| compound | case | functional | remark | result |
|---|---|---|---|---|
| gaseous ZrCp(NMe2)2 | name: (cyclopentadienyl)bis(dimethylamido)zirconium | ωB97M-V//ωB97X-D3(BJ) | a ground state's spin is unsure; more diffuse functions might bind the anion more; the ion is at best metastable | Zr 4d share of the extra electron's orbital in the relaxed anion 61 %; Zr 5s share of the extra electron's orbital in the relaxed anion 20 %; C 2p share of the extra electron's orbital in the relaxed anion 12 %; share of the extra electron's orbital in the relaxed anion that lies outside the free atoms' occupied shells 5 %; root-mean-square radius of the extra electron's orbital in the relaxed anion 2.3 Å |
| Ru(0001) with 4.0 Br per nm² on its terrace | etch step *RuBr + *Br → RuBr2(g) (the Ru is an adatom, and takes Br from the terrace), 1.01 nm² cell | r²SCAN+rVV10 | - | Bader charge of the reacting Br atom at the transition state -0.35 e |